Simulation summary

We ran HSE06 on r2SCAN geometries on a Ga atom (bonded to 4 O; to 5 O without the defect; 2.96 Å from the defect) at an O vacancy holding two H (charge +2; as one H on metal and a hydroxyl; the missing O was bonded to 2 Ga and 1 Zn; nearest metals Ga at 1.5 Å, Zn at 2.4 Å, Ga at 2.5 Å, Zn at 3.1 Å and Zn at 3.3 Å) in amorphous oxide of Ga and Zn in the atomic ratio 1:1 (remark: such values missed their lab check; a learned potential made the glass) and found that its quadrupole coupling C_Q of ⁷¹Ga is -29.8 MHz.
We ran r2SCAN+rVV10 on Ba/W-codoped HfO$_2$ in the antipolar Pbca phase, 3.12 cation% Ba and 3.12 cation% W (zero pressure, one Hf$_{30}$BaWO$_{64}$ SQS) and found that its effective coordination number of O is 3.3 and its mean bond length of O is 2.125 Å.
When the (110) facet of hafnium disilicide (HfSi$_2$) [No. 63] (C49 structure, axes c < a < b, 17.7 Å slab, relaxed in the 1×1 cell, cut between atomic planes 0.70 Å apart, with Si outermost on both sides, on one of the slab's two faces, for the Si atom 1.45 Å below the outermost atom) is calculated with r2SCAN (remark: r2SCAN probably overstates the clean faces' magnetism; may depend on the slab's thickness; the slab may have begun to change phase, so it may depend on the thickness), the outward displacement from the bulk site is -0.04 Å, the lateral displacement from the bulk site is 0.02 Å, the Bader charge is -0.58 e, the shortest Si-Si distance is 2.366 Å and the atomic magnetic moment is 0.00 μB.
We ran HSE06 on the P21/c monoclinic phase of Hf$_{0.5}$Zr$_{0.5}$O$_2$ with La dopants on 6.25% of cation sites and W co-dopants on 3.12% (zero pressure, one Zr$_{15}$Hf$_{14}$La$_2$WO$_{64}$ SQS) and found that its mean static permittivity (at fixed strain) is 20.6, its lowest principal static permittivity (at fixed strain) is 16.5, its middle principal static permittivity (at fixed strain) is 20.9 and its highest principal static permittivity (at fixed strain) is 24.3.
When the band of the Mo-O stretch of O bonded to Mo (one mode per cell) at the reacting site after the step O-H* + MoO2Cl2 → O-MoO2Cl* + HCl on hydroxylated monoclinic ZrO2(001), with 7.5 bridging OH per nm² (1.1 nm² cell) is calculated with PBEsol (remark: not checked against measurements; the product may have lower forms; rough, from few k-points), the infrared intensity (per cell, summed over both in-plane directions) is 54 km/mol.
We ran DD-r2SCAN on a complex of hydrogen in an interstitial position and a silicon vacancy defect in zinc-blende Si$_{0.5}$Ge$_{0.5}$ [No. 216] (chemically ordered alloy, total spin moment of 0 μ_B in the +1 charge state and 1 μ_B in the 0 charge state) (remark: such values missed their lab check) and found that its vertical emission energy if radiative (electron capture at charge +1) is 0.96 eV and its vertical photoionization energy (hole release from charge +1) is 0.13 eV.
We ran r2SCAN+rVV10 on a free-standing (001) film of 6 cation layers cut from antipolar orthorhombic (Pbca) Hf0.5Zr0.5O2 (indexed on a 10.0 × 5.2 × 5.1 Å cell, Hf and Zr in alternate planes, with 2 HF taken up on each face per 53 Å² cell) (remark: not checked against measurements; sensitive to the arrangement of H; the k-mesh can miss a band edge) and found that its electron affinity (from the bulk band edge, mean of both faces) is 2.76 eV.
We ran PBEsol on the band of the N-C stretch of CH3 bonded to N (mixed with the N-C stretch of CH2 bonded to C and N; C-C stretch of CH3 bonded to C; the higher in wavenumber of 2 such; one mode per cell) at the reacting site after the step O-H* + Hf(NEtMe)4 → O-Hf(NEtMe)3* + HNEtMe on Si(100)-(2×1), with one OH and one H on each dimer, and every OH on the same side of the row (1.2 nm² cell) (remark: the product may have lower forms) and found that its harmonic wavenumber is 1136 cm-1.